Simulation summary

| formula | case | functional | In-O Wiberg bond order (bond to the leaving group) | intrinsic atomic orbital charge on the central In [e] | intrinsic atomic orbital charge on the leaving O [e] |
|---|---|---|---|---|---|
| second transition state in the aqueous cleavage of the In-O bond of In(OH)2(H2O)-OSi(OH)3 (a cluster model of a silicate of In) by HF with H3O⁺ | 3 further explicit waters, etchant at 1 mol/L, its parts already together, a path on which the metal first binds the new group; at this point: 2 H transfers | ωB97M-V/SMD//B3LYP-D4 | 0.35 | 1.63 | -0.98 |